First-principles data

crystal	system	functional	remark	result
the aqueous cleavage of the Si-O bond of Si(OH)F2-OSiH3 (a cluster model of SiO2) by F⁻	4 further explicit waters, etchant at 1 mol/L, associative path	ωB97M-V/SMD//B3LYP-D4	this method missed its lab check	Gibbs energy barrier at 25 °C (largest rise from the reactants or any minimum reached first) 63.3 kJ/mol; log10 of the Eyring rate per bond in s⁻¹ (25 °C, 1 mol/L of etchant) 1.7; log10 of the second-order Eyring rate constant per bond in L mol⁻¹ s⁻¹ (25 °C, dilute limit) 5.2
aqueous cleavage of the Ge-O bond of Ge(GeH3)2(OH)-OGeH3 (a cluster model of germanium's native oxide) by F⁻	extra explicit waters: 3, etchant: 1 M, mechanism: associative	ωB97M-V/SMD//B3LYP-D4	this method missed its lab check	Gibbs energy barrier at 25 °C (largest rise from the reactants or any minimum reached first) 77.1 kJ/mol; log10 of the Eyring rate per bond in s⁻¹ (25 °C, 1 mol/L of etchant) -0.7; log10 of the second-order Eyring rate constant per bond in L mol⁻¹ s⁻¹ (25 °C, dilute limit) -0.7
aqueous cleavage of the Si-O bond of Si(OH)3-OSO2OH (a cluster model of SiO2 in sulfuric acid) by OH⁻ with N(CH3)4⁺	associative alternative to the most favorable pathway found, 1 M etchant as a preformed complex, 3 added explicit waters	ωB97M-V/C-PCM//B3LYP-D4	this method missed its lab check	Gibbs energy barrier at 25 °C (largest rise from the reactants or any minimum reached first) 59.1 kJ/mol
oxidation of Si(SiH3)F2-H at its Si-H bond by H2O2 with added HCl in aqueous solution (cluster model of Si)	multi-step oxidation pathway, 3 extra explicit waters, 1 mol L⁻¹ pre-associated etchant	ωB97M-V/SMD//B3LYP-D4	this method missed its lab check	Gibbs energy barrier at 25 °C (largest rise from the reactants or any minimum reached first) 102.5 kJ/mol; log10 of the Eyring rate per bond in s⁻¹ (25 °C, 1 mol/L of preassociated etchant) -5.2
H3O⁺-assisted hydrolysis of the Ta–N bond of TaO(OH)2-NHTaO(OH)2 (a model cluster for the oxidized tantalum nitride surface) in water	hydrolysis reaction, 3 additional explicit waters, etchant concentration 1 mol/L	ωB97M-V/SMD//B3LYP-D4	this method missed its lab check; the metal has fewer neighbors than in many solids, so may react far more easily than its film; the metal may hold too few waters; ωB97M-V's barriers on metals are below measured ones; forms with a further bridge, which can be much lower, were left out	Gibbs energy barrier at 25 °C (largest rise from the reactants or any minimum reached first) 48.8 kJ/mol; log10 of the Eyring rate per bond in s⁻¹ (25 °C, 1 mol/L of etchant) 4.2
breaking of the silicon-silicon bond in Si(SiH3)F2-SiH3 (a molecular model of silicon) by the F⁻ ion in water	explicit solvation by 6 further H2O, 1 mol dm⁻³ etchant, associative mechanism as an alternative to the lowest route found	r2SCAN-D4/SMD//B3LYP-D4	this method missed its lab check	Gibbs energy barrier at 25 °C (largest rise from the reactants or any minimum reached first) 59.2 kJ/mol
the aqueous cleavage of the Ga-As bond of Ga(OH)2(H2O)-AsH2 (a cluster model of GaAs) by HCl	3 further explicit waters, etchant at 1 mol/L, its parts already together, a path on which the metal first binds the new group	PBE0-D3(BJ)/SMD//B3LYP-D4	this method missed its lab check; the metal has fewer neighbors than in many solids, so may react far more easily than its film; the metal may hold too few waters; ωB97M-V's barriers on metals are below measured ones	Gibbs energy barrier at 25 °C (largest rise from the reactants or any minimum reached first) 71.7 kJ/mol; log10 of the Eyring rate per bond in s⁻¹ (25 °C, 1 mol/L of preassociated etchant) 0.2
Si-N bond breaking by H2O (aqueous, Si3N4 cluster model SiF3-NHSiH3)	no additional explicit waters, 1 M etchant, associative alternative to the lowest path found	DLPNO-CCSD(T)/CBS//B3LYP-D4 plus ωB97M-V/SMD solvation	this method missed its lab check; ωB97M-V's Si-N barriers are far below those from measured etch rates	Gibbs energy barrier at 25 °C (largest rise from the reactants or any minimum reached first) 116.0 kJ/mol
the aqueous cleavage of the Si-O bond of Si(OH)2F-OSi(OH)3 (a cluster model of SiO2) by water	2 further explicit waters, in pure water, associative path	PBE0-D3(BJ)/SMD//B3LYP-D4	this method missed its lab check	Gibbs energy barrier at 25 °C (largest rise from the reactants or any minimum reached first) 58.8 kJ/mol; log10 of the Eyring rate per bond in s⁻¹ (25 °C, in pure water) 2.5
aqueous HO2⁻ etching of the Ti-N bond in Ti(OH)3-NH2, the O-O bond of the etchant unbroken (cluster model of oxidised TiN_x surfaces)	pathway with the entering group first bound to the metal, at 1 M etchant with 3 more explicit waters	ωB97M-V/SMD//B3LYP-D4	this method missed its lab check; the metal has fewer neighbors than in many solids, so may react far more easily than its film; the metal may hold too few waters; ωB97M-V's barriers on metals are below measured ones	Gibbs energy barrier at 25 °C (largest rise from the reactants or any minimum reached first) 23.8 kJ/mol; log10 of the Eyring rate per bond in s⁻¹ (25 °C, 1 mol/L of etchant) 8.6
H3PO4-assisted hydrolysis of the Si–O bond in the SiGe cluster model SiH(GeH3)2-OH in aqueous solution	extra explicit waters: 3, etchant: 1 M, mechanism: associative	ωB97M-V/C-PCM//B3LYP-D4	this method missed its lab check	Gibbs energy barrier at 25 °C (largest rise from the reactants or any minimum reached first) 74.8 kJ/mol; log10 of the Eyring rate per bond in s⁻¹ (25 °C, 1 mol/L of etchant) -0.3
cleavage of the B–O bond in the borosilicate glass model cluster BF2–OSi(OH)3 by aqueous HF in the presence of H3O⁺	3 more waters included explicitly, 1 mol dm⁻³ etchant with its components already associated, proceeds associatively	ωB97M-V/C-PCM//B3LYP-D4	this method missed its lab check; rough, as its top isn't a saddle	Gibbs energy barrier at 25 °C (largest rise from the reactants or any minimum reached first) 53.1 kJ/mol; log10 of the Eyring rate per bond in s⁻¹ (25 °C, 1 mol/L of preassociated etchant) 3.5
the aqueous cleavage of the Si-O bond of SiF-O at a bridgehead of the cage Si(OSiH2O)3SiH (a cluster model of SiO2) by HF	3 further explicit waters, etchant at 1 mol/L, associative path	ωB97M-V/SMD//B3LYP-D4	this method missed its lab check	Gibbs energy barrier at 25 °C (largest rise from the reactants or any minimum reached first) 55.7 kJ/mol; log10 of the Eyring rate per bond in s⁻¹ (25 °C, 1 mol/L of etchant) 3.0; log10 of the second-order Eyring rate constant per bond in L mol⁻¹ s⁻¹ (25 °C, dilute limit) 3.0
the aqueous cleavage of the Ti-O bond of Ti(OH)3-OTi(OH)3 (a cluster model of TiO2) by HF	1 further explicit water, etchant at 1 mol/L, an alternative to the lowest path found, a path on which the metal first binds the new group	ωB97M-V/SMD//B3LYP-D4	this method missed its lab check; the metal has fewer neighbors than in many solids, so may react far more easily than its film; the metal may hold too few waters; ωB97M-V's barriers on metals are below measured ones; forms with a further bridge, which can be much lower, were left out	Gibbs energy barrier at 25 °C (largest rise from the reactants or any minimum reached first) 59.6 kJ/mol
Ge–Si bond oxidation in GeH2(SiH3)-SiH3 (SiGe cluster model) by aqueous H2O2	1 further explicit water, etchant at 1 mol/L, an alternative to the lowest path found, one-step oxidation	PBE0-D3(BJ)/SMD//B3LYP-D4	this method missed its lab check; ωB97M-V's barriers for Ge and SiGe are far above those from measured etch rates	Gibbs energy barrier at 25 °C (largest rise from the reactants or any minimum reached first) 145.6 kJ/mol
cleavage of the Si–O bond in the Ti silicate model cluster SiF3-OTi(OH)3 by aqueous H3PO4	extra explicit waters: 3, etchant: 1 M, mechanism: associative	LC-ωPBE-D3(BJ)/SMD//B3LYP-D4	this method missed its lab check; the vibrations don't confirm a saddle; the metal has fewer neighbors than in many solids, so may react far more easily than its film; the metal may hold too few waters; forms with a further bridge, which can be much lower, were left out	Gibbs energy barrier at 25 °C (largest rise from the reactants or any minimum reached first) 52.2 kJ/mol; log10 of the Eyring rate per bond in s⁻¹ (25 °C, 1 mol/L of etchant) 3.7